Relaxed structures from a DFT study of CH2CHCH2 adsorbed on Si-terminated MnP-type RhSi(011) (axes b < a < c) precovered with 15.2 Si per nm²

They can include metastable forms and reference structures, such as a clean host or a free molecule. Learned potentials proposed many of the starting structures, and made any amorphous part.

A slab (C3H5Rh48Si72), relaxed in rev-vdW-DF2 with the first 48 atoms held:
128
Lattice="13.2151 0 0 -5.5688 11.9845 0 0 0 25" pbc="T T F"
Si 12.645 1.027 6
Si 5.431 1.414 6
Si 7.949 4.023 6
Si 0.735 4.41 6
Si 3.253 7.019 6
Si 9.255 7.406 6
Si -1.443 10.016 6
Si 4.559 10.403 6
Rh 10.353 0.718 6.726
Rh 1.421 2.201 6.726
Rh 5.657 3.714 6.726
Rh 9.94 5.197 6.726
Rh 0.961 6.71 6.726
Rh 5.244 8.194 6.726
Rh -3.735 9.707 6.726
Rh 0.548 11.19 6.726
Rh 3.475 0.243 6.992
Rh 7.711 1.756 6.992
Rh -1.221 3.239 6.992
Rh 3.015 4.752 6.992
Rh 7.298 6.235 6.992
Rh -1.681 7.748 6.992
Rh 2.602 9.231 6.992
Rh 6.838 10.744 6.992
Si 3.701 2.543 7.718
Si 9.702 2.93 7.718
Si -0.995 5.539 7.718
Si 5.006 5.926 7.718
Si 7.524 8.535 7.718
Si 0.31 8.922 7.718
Si 2.828 11.531 7.718
Si -4.386 11.918 7.718
Si 0.161 2.173 8.795
Si 6.162 2.559 8.795
Si 8.68 5.169 8.795
Si 1.466 5.556 8.795
Si 3.984 8.165 8.795
Si -3.23 8.552 8.795
Si -0.712 11.161 8.795
Si 5.289 11.548 8.795
Rh 6.848 0.35 9.521
Rh 11.084 1.863 9.521
Rh 2.152 3.346 9.521
Rh 6.388 4.859 9.521
Rh -2.544 6.343 9.521
Rh 1.692 7.856 9.521
Rh 5.975 9.339 9.521
Rh -3.004 10.852 9.521
Rh 4.235 1.406 9.816
Rh 8.437 2.916 9.821
Rh -0.473 4.397 9.777
Rh 3.753 5.918 9.769
Rh 8.046 7.393 9.783
Rh -0.947 8.907 9.793
Rh 3.37 10.421 9.77
Rh 7.587 11.921 9.781
Si 8.248 9.714 10.442
Si 1.048 10.104 10.446
Si 9.049 0.747 10.524
Si 1.94 1.081 10.513
Si 4.425 3.725 10.482
Si 10.462 4.068 10.489
Si -0.281 6.692 10.53
Si 5.751 7.06 10.503
Si 11.676 0.765 11.58
Si 0.957 3.398 11.586
Si 6.949 3.687 11.649
Si 9.429 6.318 11.591
Si 2.212 6.734 11.558
Si 4.775 9.332 11.601
Si -2.446 9.761 11.631
Si 5.698 0.411 11.666
Rh 2.464 9.04 12.106
Rh -1.327 3.09 12.34
Rh 2.95 4.612 12.33
Rh 7.109 6.038 12.324
Rh 6.786 10.513 12.274
Rh -1.769 7.513 12.363
Rh 8.79 8.488 12.418
Rh 4.126 11.508 12.438
Rh 3.316 0.068 12.451
Rh 4.944 2.567 12.513
Rh -0.165 10.03 12.517
Rh 0.698 1.11 12.642
Rh 9.201 4.039 12.553
Rh 0.302 5.581 12.615
Rh 4.487 7.124 12.599
Rh 7.62 1.522 12.764
Si 10.046 1.778 13.314
Si 2.696 2.392 13.301
Si 5.255 4.847 13.298
Si -2.075 5.328 13.256
Si 6.534 8.246 13.31
Si -4.257 10.779 13.272
Si 1.864 11.122 13.348
Si 0.603 7.88 13.382
Si 2.845 8.183 14.319
Si -0.949 11.446 14.391
Si -0.756 1.938 14.46
Si 1.849 4.49 14.527
Si -0.485 4.229 14.736
Si 6.637 10.372 14.73
Si 2.431 0.434 14.839
Si 3.574 6.005 14.795
Si 7.123 6.105 14.757
Si -2.09 7.632 14.804
Si 8.432 2.567 14.945
Si 9.056 4.812 14.91
Si 9.067 8.67 14.893
Si 4.616 11.468 14.873
Si 4.927 2.792 15.022
Si 6.413 0.963 15.071
Si -0.455 9.262 15.155
Si 2.719 10.261 15.392
Si 10.502 1.574 15.846
Si 2.675 2.593 15.851
Si 5.391 4.946 15.913
Si -2.134 5.516 15.919
Si 6.914 8.216 15.872
Si -4.498 10.772 15.878
C 6.794 0.136 16.812
C 0.438 9.596 16.837
C 1.598 10.617 16.893
H 0.8 8.617 17.194
H 7.58 0.727 17.309
H 5.855 0.319 17.372
H -0.378 9.91 17.517
H 2.144 10.454 17.838

A slab (C3H5Rh48Si72), relaxed in rev-vdW-DF2 with the first 48 atoms held:
128
Lattice="13.2151 0 0 -5.5688 11.9845 0 0 0 25" pbc="T T F"
Si 12.645 1.027 6
Si 5.431 1.414 6
Si 7.949 4.023 6
Si 0.735 4.41 6
Si 3.253 7.019 6
Si 9.255 7.406 6
Si -1.443 10.016 6
Si 4.559 10.403 6
Rh 10.353 0.718 6.726
Rh 1.421 2.201 6.726
Rh 5.657 3.714 6.726
Rh 9.94 5.197 6.726
Rh 0.961 6.71 6.726
Rh 5.244 8.194 6.726
Rh -3.735 9.707 6.726
Rh 0.548 11.19 6.726
Rh 3.475 0.243 6.992
Rh 7.711 1.756 6.992
Rh -1.221 3.239 6.992
Rh 3.015 4.752 6.992
Rh 7.298 6.235 6.992
Rh -1.681 7.748 6.992
Rh 2.602 9.231 6.992
Rh 6.838 10.744 6.992
Si 3.701 2.543 7.718
Si 9.702 2.93 7.718
Si -0.995 5.539 7.718
Si 5.006 5.926 7.718
Si 7.524 8.535 7.718
Si 0.31 8.922 7.718
Si 2.828 11.531 7.718
Si -4.386 11.918 7.718
Si 0.161 2.173 8.795
Si 6.162 2.559 8.795
Si 8.68 5.169 8.795
Si 1.466 5.556 8.795
Si 3.984 8.165 8.795
Si -3.23 8.552 8.795
Si -0.712 11.161 8.795
Si 5.289 11.548 8.795
Rh 6.848 0.35 9.521
Rh 11.084 1.863 9.521
Rh 2.152 3.346 9.521
Rh 6.388 4.859 9.521
Rh -2.544 6.343 9.521
Rh 1.692 7.856 9.521
Rh 5.975 9.339 9.521
Rh -3.004 10.852 9.521
Rh 4.238 1.411 9.825
Rh 8.444 2.924 9.803
Rh -0.472 4.396 9.771
Rh 3.759 5.913 9.773
Rh 8.043 7.396 9.789
Rh -0.951 8.906 9.78
Rh 3.358 10.409 9.774
Rh 7.582 11.916 9.777
Si 9.086 0.73 10.476
Si 1.954 1.065 10.509
Si 4.429 3.713 10.486
Si 10.46 4.072 10.471
Si -0.276 6.696 10.493
Si 5.749 7.069 10.501
Si 8.25 9.717 10.46
Si 1.01 10.104 10.503
Si 2.222 6.707 11.543
Si 11.646 0.739 11.57
Si 0.946 3.358 11.575
Si 6.931 3.73 11.621
Si 9.406 6.336 11.581
Si 4.785 9.336 11.6
Si 5.641 0.371 11.651
Si -2.415 9.792 11.659
Rh 2.443 9.025 12.132
Rh -1.362 3.094 12.307
Rh 2.943 4.569 12.321
Rh 7.093 6.059 12.341
Rh -1.761 7.518 12.3
Rh 6.797 10.509 12.311
Rh 3.28 0.105 12.422
Rh 8.816 8.511 12.438
Rh 4.122 11.487 12.45
Rh 0.626 1.097 12.548
Rh 7.662 1.544 12.474
Rh 9.185 4.069 12.528
Rh 4.947 2.568 12.582
Rh 0.288 5.544 12.559
Rh 4.472 7.13 12.599
Rh -0.145 10.11 12.669
Si -2.084 5.33 13.222
Si 10.027 1.786 13.274
Si 2.644 2.31 13.324
Si 5.222 4.884 13.33
Si 0.593 7.832 13.268
Si 6.543 8.276 13.324
Si -4.206 10.848 13.288
Si 1.916 11.143 13.394
Si 2.944 8.247 14.289
Si 6.292 1.446 14.42
Si -0.773 1.892 14.418
Si 1.805 4.441 14.492
Si -0.53 4.186 14.689
Si -2.152 7.546 14.743
Si 3.471 6.037 14.801
Si 7.091 6.135 14.775
Si 6.72 10.435 14.768
Si 2.958 0.234 14.858
Si 8.401 2.516 14.937
Si 8.98 4.772 14.882
Si 9.076 8.7 14.921
Si 4.609 11.427 14.896
Si -0.373 11.359 15.069
Si 4.761 2.997 15.168
Si -0.297 8.842 15.184
Si 2.688 10.247 15.501
Si 10.468 1.553 15.829
Si 2.546 2.459 15.845
Si -4.326 10.841 15.846
Si -2.198 5.449 15.879
Si 6.928 8.252 15.878
Si 5.31 5.12 15.982
H 1.29 7.935 16.895
C 0.658 8.837 16.858
C 0.45 11.306 16.858
H 6.486 0.302 17.043
C 1.448 10.147 16.995
H -0.367 11.183 17.594
H -0.091 8.763 17.669
H 1.982 10.187 17.961
